Computed values

With PBEsol, we obtain for K2CuBiCl6 (Fm-3m) a hole effective mass (harmonic mean over directions) of 0.398 m_0.

With vdW-DF-cx, we obtain for CeAlSn (I41md) a density of states within about 0.2 eV of the Fermi energy of 2.324 states/eV per atom, a spin polarization P close to the Fermi level of 83.50 % and a max. atomic spin moment ms of 0.866 Bohr magnetons.

Calculations on Ag2ClBr (Imma) with PBE yield a relative energy E_rel (reference: R-3m ordering) of 1.038 meV atom⁻¹.

In the lab, PbSO3 (phase not stated) shows a formation enthalpy of -669.9 kJ/mol (298 K). With r2SCAN, we obtain for PbSO3 (P21/m) a heat of formation of -1.41 eV/atom.